Calculated properties

Compound, Symmetry, Case, Method, Result
Zr3Mo3C4, C2, -, PBEsol, lowest zone-centre optic mode frequency (negative when imaginary) 136.9 cm-1; electron-phonon mass enhancement parameter λ 0.626; 300 K electron mean free path 2.208 nm
Ge2MgPtSr, No. 119, -, PBEsol, lowest zone-centre optic mode frequency (negative when imaginary) 75.10 cm-1
LuP2Ti2Zr, No. 107, +0.75% biaxial strain in the (001) plane, r2SCAN, lowest zone-centre optic mode frequency (negative when imaginary) 126.0 cm-1
A15 GaV3, -, +3% biaxial strain in the (001) plane, AM05, lowest zone-centre optic mode frequency (negative when imaginary) 85.38 cm-1
MgSrTe2, No. 166, -, PBEsol, lowest zone-centre optic mode frequency (negative when imaginary) 82.11 cm-1; average high-frequency dielectric constant 7.428; orientationally averaged refractive index in the long-wavelength limit 2.725; birefringence n∥ − n⊥ relative to the optic axis 0.029
LuO3Y, No. 62, +4.5% biaxial strain in the (001) plane, r2SCAN, lowest zone-centre optic mode frequency (negative when imaginary) 66.46 cm-1; average high-frequency dielectric constant 4.123; orientationally averaged refractive index in the long-wavelength limit 2.031
Cu4MgTi, No. 65, -, PET-OMAD-S (machine-learned potential), lowest zone-centre optic mode frequency (negative when imaginary) -38.94 cm-1
FrCsPb2F6, Fm-3m, -, r2SCAN, lowest zone-centre optic mode frequency (negative when imaginary) -63.80 cm-1
BiInO8Ta2, No. 2, "+1.6% biaxial strain in the (001) plane, other dimensions held", r2SCAN, lowest zone-centre optic mode frequency (negative when imaginary) 45.56 cm-1
K3SSc3Se2Te3, No. 8, +1.6% uniaxial strain along [100], PBEsol, lowest zone-centre optic mode frequency (negative when imaginary) 79.38 cm-1
SSeTe2Ti2, No. 156, "-3.6% biaxial strain in the (0001) plane, other dimensions held", r2SCAN+rVV10, lowest zone-centre optic mode frequency (negative when imaginary) 27.62 cm-1
AsAuK2, No. 63, -, PBEsol, lowest zone-centre optic mode frequency (negative when imaginary) 44.15 cm-1